Simulation summary

Formula  Space group  System  Functional  Remark  Result
H2S adsorbed on α-cristobalite SiO2(101) with 2.4 –OSi(CH3)3 and 2.4 –OH per nm²  -  coverage 0.61 per nm², intact  r²SCAN+rVV10  one of several forms of this termination  length of the shortest S-H···O H-bond, measured from the adsorbate H atom to the acceptor 2.15 Å; largest Δr(S–H) upon adsorption 0.007 Å
amorphous mixed oxide of indium, gallium and zinc in the atomic proportions 5:1:3  -  O atom (bonded to 3 In and 1 Zn; 3.13 Å from the defect) at an O vacancy holding one H (charge -1; as H on metal; the missing O was bonded to 2 In, 1 Ga and 1 Zn; nearest metals In at 1.8 Å, In at 1.9 Å, In at 2.7 Å, In at 3.3 Å and Ga at 3.6 Å)  LAK on r²SCAN geometries  such values missed their lab check; a learned potential made the glass; it may ionize in a larger cell; metals trap two of the electrons, and in HSE06 such forms are almost never as stable as charge +1  C_Q (e²qQ/h) of ¹⁷O 2.14 MHz
SnNb3S6  P6322  r2SCAN structure  HSE06 hybrid DFT  -  areal ballistic conductance for transport normal to the (0001) plane 0.0470 ×10¹⁵ S/m²; areal ballistic conductance for transport normal to the (10-10) plane 0.251 ×10¹⁵ S/m²; areal ballistic conductance for transport normal to the (11-20) plane 0.252 ×10¹⁵ S/m²; areal ballistic conductance for transport normal to the (10-11) plane 0.238 ×10¹⁵ S/m²
CH3CH(CH3)OH adsorbed on N/Ti-terminated TiN(100)  -  -  detailed balance with unit sticking on rev-vdW-DF2  this method missed its lab check on binding energies  log10 of the desorption rate constant in s⁻¹ at 200 °C 8.7; log10 of the desorption rate constant in s⁻¹ at 300 °C 10.0; log10 of the desorption rate constant in s⁻¹ at 400 °C 11.0
Si  Fd-3m  ordered alloy formed by replacing 1 out of every 8 Si atoms with Ge, neutral Si7Ge cell of symmetry P-43m, in tension along [111], other stresses relaxed  r2SCAN meta-GGA  -  separation of the neighboring silicon atoms pulled apart most under tensile loading to 22.5% strain 2.925 Å
wurtzite GaN with 4.17% B on the cation sublattice  -  (0001) film at -2% biaxial strain, one quasi-random Ga46B2N48 cell, lowest unconstrained path found for polarization reversal in 48 formula units  DFT (PBEsol)  not checked against measurements  polarization reversal barrier 118.0 meV per formula unit
HfH2⁺ formation from gas-phase HfH2F (e⁻ + HfH2F → HfH2⁺ + F + 2e⁻)  -  -  PBE0-D3(BJ)//ωB97X-D3(BJ)  not checked against measurements; a structure keeps a stray imaginary mode  0 K thermochemical limit for the reaction 14.02 eV
F in the symmetric tilt Σ3(111)/[1-10] GB of fcc Cu  -  most stable site, one solute atom per 0.66 nm²  r2SCAN meta-GGA  -  distance from the F solute to the nearest Cu atom 2.28 Å; Bader charge of the fluorine solute -0.75 e; Voronoi volume VV of solute F 11.7 Å^3
molybdenite (MoS2)  P6_3/mmc  O_S–Ta_Mo pair, 2H polytype, at the measured lattice, charge -1, Cs symmetry  r2SCAN meta-GGA  -  d(O–Ta) at the defect 2.055 Å; net spin magnetic moment 0 μ_B
gas-phase ion-pair formation e⁻ + Ir(acac)(CO) → Ir(acac)⁻ + CO⁺ + e⁻  -  acac: acetylacetonato  r²SCAN-D4//ωB97X-D3(BJ)  not checked against measurements; a ground state's spin is unsure  0 K thermochemical limit for the reaction 16.53 eV
(2×1) Si0.5Ge0.5(100) with one hydrogen atom chemisorbed on each atom of the surface dimers  -  etch step (*Ge)(*GeH)(*Si)SiF + HF(g) + H2O(g) → (*Ge)(*GeH)SiF2 + *SiH + H2O(g) (HF breaking the Si-Si back bond, with H2O as the proton's relay), at the Si that starts bonded to F at 1.61, Si at 2.36, Ge at 2.40 and Ge at 2.46 Å, whose 2.36 Å bond breaks, 1.22 nm² cell  r²SCAN+rVV10  not checked against measurements; one random arrangement of the alloy  total adsorption energy of the two co-adsorbed reactants (negative for exothermic adsorption) -0.93 eV; energy of the separated products relative to the separated reactants -0.98 eV; reaction energy ΔEr (free reactants to adsorbed products, desorption excluded) -1.34 eV; E_des of the gaseous product 0.36 eV
2H-AlN  -  Ge_Al, charge +1, atom: Al with 4 N at 1.87 to 1.92 Å, 3.1 Å from the defect  r2SCAN meta-GGA  -  ground-state Bader charge of Al 2.41 e; change in Al Bader charge relative to the perfect crystal 0.00 e
As in place of one Rh atom 0.5 Å below the Si-terminated MnP-type RhSi(011) surface  -  axes b < a < c, As relaxes off the site  rev-vdW-DF2  this method missed its lab check on pure metals; metastable, as the impurity lies lower away from the site  energy change on replacing one rhodium atom with arsenic drawn from gaseous AsH3 less 3/2 H2, the removed atom going to solid rhodium 0.71 eV
the reaction SiCl* → Cl* + Si* on W(110)  -  -  RPBE//rev-vdW-DF2  the saddle is mainly another motion than the bond's breaking  activation energy from the adsorbed reactant 0.55 eV
interstitial O in a stack of orthorhombic Hf0.5Zr0.5O2 between TiN(111) electrodes with 5.6 more O per nm²  -  1.2 Å from the electrode's outer plane at interface 1, 6.3×10¹³ per cm²  r2SCAN meta-GGA  one site in one model; the defect moves or rebonds away from this site; not checked against measurements  formation energy with the electron reservoir at the electrode Fermi level and O2 molecules as the atomic reservoir -4.62 eV
a-HfO2 (6.7 OH/nm²)  -  tricarbonyl(trimethylenemethane)ruthenium adsorbed on a full inhibitor layer of acetic acid (bound by AcOH + OH* → C2H3O2* + H2O; 6.7 per nm²), 1.19 nm² cell, gas at 10 Pa  transition-state theory on r²SCAN+rVV10  not checked against measurements; one patch of a glass that a learned potential made; with estimated vibrations  log10(equilibrium coverage) of the molecularly adsorbed species at 250 °C, as a fraction of sites and with reactions neglected -8.3
gas-phase reaction of MoCl4 with H2 giving the oxidative-addition product MoH2Cl4  -  -  PBE0-D3(BJ)//ωB97X-D3(BJ)  the same calculation in ωB97M-V missed its lab check on activation energies; part of the path wasn't followed, so the barrier may be higher  relative enthalpy ΔH of the singlet TS at 298 K (separated reactants as zero) 193.2 kJ/mol
gaseous Al2(dmae)2(Me)4  -  from the crystal with space group Pccn, 4 formula units per primitive cell, hypothetical packing copied from the In analogue  rev-vdW-DF2  -  permanent dipole moment 0.00 D; minimum harmonic wave number 18 cm⁻¹; average Al–O bond length 1.908 Å; average Al–C bond length 1.992 Å; average Al–N bond length 2.310 Å
CaNiGe2  Cmcm  r2SCAN structure, axes c < a < b  LAK + Boltzmann transport with a constant mean free path  the same calculation in r2SCAN missed its lab check; a component's sign depends on the scattering that is assumed  ordinary Hall effect (OHE) coefficient in a weak a-axis magnetic field at 295 K (negative for electrons) 2.59 ×10⁻¹⁰ m³/C; ordinary low-field Hall coefficient RH for B ∥ b at 295 K (negative for electrons) 0.103 ×10⁻¹⁰ m³/C; low-field ordinary RH (295 K, H ∥ c) 1.69 ×10⁻¹⁰ m³/C; ordinary Hall coefficient R0 in the weak-field limit at 295 K, averaged over directions (negative for electron-like carriers) 1.46 ×10⁻¹⁰ m³/C
gaseous PtF6⁺  -  quartet, cation of: platinum hexafluoride  PBE0-D3(BJ)//ωB97X-D3(BJ)  the doublet is spin-contaminated, so the true gap may differ much  ΔEel(quartet → doublet) 0.33 eV
Σ3 [1-10] (774)_1/(558)_2 asymmetric tilt boundary in a bcc Ta bicrystal  -  -  r2SCAN meta-GGA  not checked against measurements; may depend on the cell's size  work of separation into two free surfaces 4.58 J/m2
clean (110) facet of Mo  -  Mo(CO)6 adsorbed on a full inhibitor layer of 1,2,4-triazole (bound by triazole → C2H3N3*; 2.6 per nm²), 1.54 nm² cell  r²SCAN+rVV10  -  d(O_mol···H_inh), shortest 2.48 Å; precursor Mo height above the top non-hydrogen atom of the undisturbed layer 3.5 Å; net Bader charge of the adsorbed molecule -0.06 e
Ir  Fm-3m  Mg substituting for Ir at the (111) coherent twin boundary  r2SCAN meta-GGA  not checked against measurements  ΔE_seg (site adjacent to the fault plane, nearest position, negative = segregation favored) -0.171 eV
wurtzite ZnO with 66.7% Mg on the cation sublattice  -  (0001) film at -1% biaxial strain, one quasi-random Mg32Zn16O48 cell, single domain  DFT-LDA  the same calculation in r2SCAN+rVV10 missed its lab check  effective piezoelectric coefficient d33,f of a clamped film along the film normal 7.70 pm/V